{"formula": "Fe2CoIr6", "sg": "P-31m", "case": "+4.5% (0001) biaxial strain", "xc": "PET-OMat-S (machine-learned potential)", "min. optical phonon freq. at Γ (imag. as negative) [1/cm]": 51.73}
{"formula": "SrPdBr6", "sg": "R-3", "xc": "DFT-r2SCAN", "remark": "without LO-TO splitting", "ω_max(Γ) [1/cm]": 241}
{"formula": "Rb2YBiTe4", "sg": "P2/m", "xc": "B3PW91", "calculated energy gap [eV]": 2.57}
{"formula": "BeSe", "sg": "P-3m1", "xc": "PBEsol+D3(BJ)", "calculated direct band gap [eV]": 4.029, "experiment": "BeSe (zincblende, F-43m): smallest direct gap = 5.5 eV (direct gap at zone centre)"}